Calculated properties

Crystal & Space group & Case & Method & Remark & Result \\
\hline
indium gallium phosphide (In5GaP6) & C2 & (1 0 0) face, 18.5 Å film & DFT (LDA) & - & electron affinity (EA) 4.3 eV \\
MgTe & R-3m & Bi substituting for Te, 1 in 14 & r2SCAN+D4 & - & total spin magnetic moment of the cell 1 μ_B; largest on-site spin moment 0.304 μ_B \\
gallium aluminum nitride (Ga5AlN6) & Pm & neutral interstitial oxygen atom (O_{i}), 24-atom cell, from the pure elements & SOGGA & - & defect formation energy 1.4 eV \\
VNiGa intermetallic & I4mm & (1 1 0) face, 11.3 Å film & r2SCAN+rVV10 & - & density of states within about 0.2 eV of the Fermi energy 0.841 states/eV per atom \\
Ba2InTe4 & P21/m & Y substituting for Ba (11-fold site), 1 in 8 & DFT-HSE06 & doubtful: the cells may differ in a second way, such as a distortion that only some of them made, so their differences needn't come from the stated change & density of states within about 0.4 eV of the Fermi energy 0.090 states/eV per atom \\
tetragonal SrCuO2 & - & substitutional germanium impurity at the copper site (GeCu), 1 in 8 & vdW-DF3-opt1 & - & density of states within about 0.4 eV of the Fermi energy 0.142 states/eV per atom \\
Mn4Co8SnPb3 & Pm-3m & - & DFT-PBEsol & - & density of states within about 0.4 eV of the Fermi energy 0.509 states/eV per atom; spin polarization P close to the Fermi level 32.99 %; largest on-site spin moment 3.306 μ_B; magnetocrystalline anisotropy energy (MAE, easy axis positive) 0.000 meV atom⁻¹; MAE per unit volume (positive for easy-axis anisotropy) 0.000 MJ/m³; orbital moment of the most magnetic element 0.024 μ_B \\
cobalt(II) antimonate & P-31m & - & MACE-MPA-0 (machine-learned potential) & not the ground state & arithmetic mean of the Voigt and Reuss shear moduli 57.67 GPa; Young's modulus (Voigt–Reuss–Hill average) 149.6 GPa; C11 263.4 GPa; C12 117.9 GPa; C13 63.56 GPa; C33 151.3 GPa \\
Mg2ZnHgSSe3 & Pm & - & DFT-PBEsol & - & compression modulus 55 GPa \\
ordered GaP0.5Sb0.5 & P3m1 & (11-20) face, 6.1 Å film & DFT-HSE06 & - & theoretical energy gap 1.2 eV \\
barium lanthanum selenide (BaLa2Se3) & P-3m1 & (10-10) face, 15.0 Å film & HSE12 & - & density of states within about 0.2 eV of the Fermi energy 0.396 states/eV per atom \\
Zr6PtPd intermetallic & Pm-3 & substitutional sodium impurity at the zirconium site (NaZr), 1 in 24 & DFT-HSE06 & - & substitution energy E_sub 2.5 eV \\
Rb2PBr5 & I4mm & (1 0 0) face, 19.3 Å film & DFT-HSE06 & - & ionization energy 6.2 eV \\
Sc2Cu2Sn intermetallic & P4/mbm & (1 0 1) face, 9.3 Å film & DFT-HSE06 & doubtful: it includes the strain energy of another functional's geometry & surface energy γ 1.5 J m-2 \\
niobium oxydibromide & - & free-standing 2D crystal & HISS+SOC & - & ionization energy 6.7 eV \\
BaMgPdZn intermetallic & R3m & neutral barium vacancy (VBa), 32-atom cell, from the pure elements & DFT-r2SCAN & - & defect formation energy 2.4 eV \\
scandium hafnium titanium antimonide (ScHfTi2Sb2) & I4mm & (1 0 0) face, 7.9 Å film & DFT-HSE06 & - & density of states within about 0.2 eV of the Fermi energy 0.759 states/eV per atom \\
InAl5Sb6 & Pm & - & DFT-r2SCAN & - & average distance from Sb to its 4 nearest neighbors 2.704 angstrom \\
TeSe2 & - & substitutional phosphorus impurity at the selenium site (PSe) in a sheet, 1 in 24 & HISS & - & theoretical largest energy gap near the Fermi level 0.888 eV; theoretical E_gap (HOMO-LUMO) 0.213 eV; total spin magnetic moment of the cell 1 μ_B; largest on-site spin moment 0.142 μ_B \\
SnGeSi10 & Pmm2 & substitutional arsenic impurity at the silicon site (AsSi) (site 7 of 10), 1 in 20 & DFT-PBEsol & - & theoretical E_gap (HOMO-LUMO) 0.000 eV \\
Sc2HfRh9 intermetallic & P4/mmm & substitutional zirconium impurity at the scandium site (ZrSc), 1 in 8 & DFT-r2SCAN & - & unit cell dimension a 3.909 angstrom; c-axis lattice parameter 11.71 angstrom; average distance from the dopant site to its 12 nearest neighbors 2.772 angstrom; change in cell volume per atom 0.219 % \\
LuCr4Al8 intermetallic & I4/mmm & - & BLYP & doubtful & largest on-site spin moment 0.214 μ_B \\
In2Ga2PSb3 & P3m1 & - & DFT-PBEsol & without LO-TO splitting & highest phonon wavenumber at q = 0 (without LO–TO splitting) 325 1/cm \\
copper molybdenum selenide (Cu2MoSe4) & - & substitutional tungsten impurity at the molybdenum site (WMo) in a sheet, 1 in 4 & DFT (LDA) & - & ionization energy 5.4 eV \\
VAl5 intermetallic & P6_322 & (10-10) face, 12.6 Å film & r2SCAN+D3(BJ) & doubtful & net magnetization 0.2 μB/atom \\
lanthanum diselenide & P2_1/c & (0 0 1) face, 16.8 Å film & DFT-HSE06 & - & electron affinity (EA) 3.5 eV \\
TaNbNi intermetallic & Fddd & (1 0 0) face, 3.8 Å film & DFT-HSE06 & doubtful: it includes the strain energy of another functional's geometry & surface energy γ 2.7 J m-2 \\
palladium nickel silicide (Pd3NiSi4) & Pm & - & PET-OMat-S (machine-learned potential) & - & Debye temperature ΘD from the average sound velocity 382.5 K \\
indium gallium aluminum antimonide (InGaAlSb3) & P3m1 & neutral interstitial fluorine atom (F_{i}), 36-atom cell & DFT-r2SCAN & - & greatest distance moved by any host atom 0.651 angstrom \\
silver cadmium gallium telluride (AgCd2GaTe4) & I-42m & substitutional aluminum impurity at the gallium site (AlGa), 1 in 4 & optB88-vdW & - & theoretical largest energy gap near the Fermi level 0.494 eV; theoretical E_gap (HOMO-LUMO) 0.494 eV \\
iridium(IV) oxide & Pa-3 & - & DFT-HSE06 & - & density of states within about 0.4 eV of the Fermi energy 0.530 states/eV per atom \\
uranium iron boride (UFe2B6) & Immm & substitutional selenium impurity at the boron site (SeB) (3-fold site), 1 in 18 & TM & doubtful: it includes the strain energy of another functional's geometry & substitution energy E_sub 5.3 eV \\